Calculated properties

## clean Ta(110) single-crystal surface, ordered monolayer of the carboxylic acid C7HF5O2 (R-COOH → RCOO* + ½ H2, R = pentafluorophenyl), 3.72 molecules per nm², 2 per cell
BEEF-vdW on rev-vdW-DF2 geometries results
remark: this kind of calculation missed its lab check; such changes were mostly too negative; a carboxylate has bent over, and binds through its carbon too
work function change upon coating: 0.22 eV